Computed values

| Formula | Symmetry | Theory | Result |
|---|---|---|---|
| Mg5SeS4 | I4/mmm | r2SCAN | elastic modulus c11 151 GPa; elastic modulus c12 35.8 GPa; elastic modulus c13 42.3 GPa; elastic modulus c33 145 GPa; elastic modulus c44 57.2 GPa; elastic modulus c66 50.9 GPa |
| Rh3Sn2 | P-3m1 | r2SCAN | unscreened plasma energy of the conduction electrons 4.28 eV; minimum unscreened ħω_p over polarizations 3.38 eV; energy of the lowest-lying plasmon 18.00 eV; solar absorptivity of the opaque material 45 %; visible light transmission (VLT) through a 10 nm film 26 %; width of the hyperbolic region 0.00 eV |
| BaMg2As2 | Pnma | r2SCAN+rVV10 | V/N 26.0 Å3/atom |
| Ni5Ru | Cmmm | r2SCAN | Ni 3d PDOS per atom integrated over occupied states 8.8; centre of gravity of the occupied Ni 3d states with respect to the Fermi energy -2.44 eV; Ru 4d PDOS per atom integrated over occupied states 7.4; centre of gravity of the occupied Ru 4d states with respect to the Fermi energy -3.29 eV |